Computed values

With r2SCAN+U, we obtain for MoTaMg₂O₆ (#146) a G-modulus of 93.9 GPa, an elastic modulus (E) of 241 GPa, a Poisson's ratio σ of 0.28, a crystal density of 6.30 g/cc, a K of 183 GPa and a universal anisotropic index of 0.23.